Computed values

Within r2SCAN+rVV10, an S atom (bonded to 2 Si of the surface) of adsorbed atomic S on OH/H-terminated Si(100)-(2×1) (one of each per dimer, all OH on the same side of the dimer row) (coverage 0.85 per nm²) (remark: a bond of the surface opens) is found to have a minimum adsorbate–substrate bond length d(S–Si) of 2.16 Å, a distance from S to the farthest surface Si atom bonded to it of 2.17 Å and a height h above the top non-H atom of the adsorbate-free slab of -0.1 Å.